clean Ru(0001) surface, trihydrido(trimethylamine)aluminium adsorbed on a full inhibitor layer of (dimethylamino)trimethylsilane (bound by SiMe3(NMe2) → SiC5H14N* + ½ H2; 1.9 per nm²), 1.57 nm² supercell; r2SCAN+rVV10 (remark: it binds more strongly between the inhibitors); shortest distance from the molecule's Al to an inhibitor's H 3.09 Å; z(Al, precursor) − z(top heavy atom, undisturbed layer) 2.4 Å; sum of the Bader net atomic charges over the adsorbed molecule 0.01 e
clean W(110) surface, AlCl3 adsorbed on a full inhibitor layer of butanethiol (bound by BuSH → C4H9S* + ½ H2; 6.1 per nm²), less one molecule per cell,, 1.48 nm² supercell; r2SCAN+rVV10 (remark: it binds more strongly between the inhibitors; the reference layer relaxed to a lower form); shortest distance from the molecule's Al to an inhibitor's H 2.11 Å; z(Al, precursor) − z(top heavy atom, undisturbed layer) 1.2 Å; sum of the Bader net atomic charges over the adsorbed molecule 0.01 e
clean Cu(111) surface, triethylaluminium adsorbed on a full inhibitor layer of aniline (bound by aniline → C6H6N* + ½ H2; 5.4 per nm²), 1.48 nm² supercell; r2SCAN+rVV10; shortest distance from the molecule's Al to an inhibitor's H 2.56 Å; z(Al, precursor) − z(top heavy atom, undisturbed layer) 3.1 Å; sum of the Bader net atomic charges over the adsorbed molecule 0.00 e